Computed values

* Y2Hf2O5S2 in I4/mmm: r2SCAN with independent particles and HSE06's gap, at long wavelengths Δn(ω→0) in the IPA 0.000, independent-particle refractive index in the long-wavelength limit 2.18
* CuAu-ordered Ga0.5Al0.5As: r2SCAN with independent particles and HSE06's gap, at long wavelengths Δn(ω→0) in the IPA 0.002, independent-particle refractive index in the long-wavelength limit 3.03
* ScTa(PO4)2(SO4) in Cc: r2SCAN with independent particles and HSE06's gap, at long wavelengths Δn(ω→0) in the IPA 0.011, independent-particle refractive index in the long-wavelength limit 1.68
* magnesium cadmium telluride Mg2CdTe3 in Cc: r2SCAN with independent particles and G0W0's gap, at long wavelengths Δn(ω→0) in the IPA 0.007, independent-particle refractive index in the long-wavelength limit 2.30
* Cu2CdGeSe3S in Cm: r2SCAN+rVV10 with independent particles and HSE06's gap, at long wavelengths Δn(ω→0) in the IPA 0.170, independent-particle refractive index in the long-wavelength limit 2.98
* LaCrO4Cl in P21/c: r2SCAN+U with independent particles and r2SCAN+U's gap, at long wavelengths Δn(ω→0) in the IPA 0.083, independent-particle refractive index in the long-wavelength limit 2.20
* SbSiTe3 in R-3: r2SCAN with independent particles and HSE06's gap, at long wavelengths Δn(ω→0) in the IPA 0.611, independent-particle refractive index in the long-wavelength limit 3.69
* LaGaOS2 in Pbcm: r2SCAN with independent particles and HSE06's gap, at long wavelengths Δn(ω→0) in the IPA 0.135, independent-particle refractive index in the long-wavelength limit 2.43
* arsenopyrite-type RuAsS: r2SCAN with independent particles and HSE06's gap, at long wavelengths Δn(ω→0) in the IPA 0.098, independent-particle refractive index in the long-wavelength limit 3.86
* stannite Cu2ZnSiTe4 in I-42m: r2SCAN+rVV10 with independent particles and HSE06's gap, at long wavelengths Δn(ω→0) in the IPA 0.123, independent-particle refractive index in the long-wavelength limit 3.16
* lanthanum vanadium oxide La3VO6 in Cmc21: r2SCAN+U with independent particles and r2SCAN+U's gap, at long wavelengths Δn(ω→0) in the IPA 0.041, independent-particle refractive index in the long-wavelength limit 2.11
* InSiS3 in P-31m: r2SCAN+rVV10 with independent particles and HSE06's gap, at long wavelengths Δn(ω→0) in the IPA 0.193, independent-particle refractive index in the long-wavelength limit 2.54
* ordered Mg0.5Zn0.5Se in Pmn21: r2SCAN with independent particles and HSE06's gap, at long wavelengths Δn(ω→0) in the IPA 0.015, independent-particle refractive index in the long-wavelength limit 2.26
* CuZn2AlS4 in I-4: r2SCAN+rVV10 with independent particles and HSE06's gap, at long wavelengths Δn(ω→0) in the IPA 0.010, independent-particle refractive index in the long-wavelength limit 2.33
* ordered In0.75Al1.25O3 in Ia-3d: r2SCAN with independent particles and HSE06's gap, at long wavelengths Δn(ω→0) in the IPA 0.000, independent-particle refractive index in the long-wavelength limit 1.84
* Ca2BiO2(AsO4) in Cmc21: r2SCAN with independent particles and HSE06's gap, at long wavelengths Δn(ω→0) in the IPA 0.085, independent-particle refractive index in the long-wavelength limit 1.88